1. Ti5Zn2Ga5 (C2/m): r2SCAN states at the Fermi level per eV per atom of its element (Ti 3d) 0.91, states at the Fermi level per eV per atom of its element (Zn 3d) 0.014, states at the Fermi level per eV per atom of its element (Ga 4s) 0.009, states at the Fermi level per eV per atom of its element (Ga 4p) 0.10
2. Fe3Ge2O8 (P2_1/c): r²SCAN+U shifted to the HSE06 gap refractive index at long wavelengths 2.07, electronic permittivity 4.28, refractive index at 589 nm 2.00, birefringence at long wavelengths 0.072, birefringence at 589 nm 0.388, onset of direct absorption at 1 per μm 1.91 eV
3. BaPd2As2 (P2_1/m): r2SCAN states at the Fermi level per eV per atom of its element (Ba 5d) 0.40, states at the Fermi level per eV per atom of its element (Pd 4d) 0.42, states at the Fermi level per eV per atom of its element (As 4s) 0.044, states at the Fermi level per eV per atom of its element (As 4p) 0.61
4. Ru2Rh2Pt (P-3m1): r2SCAN resistivity times mean free path along worst axis 11.3 ×10⁻¹⁶ Ω m²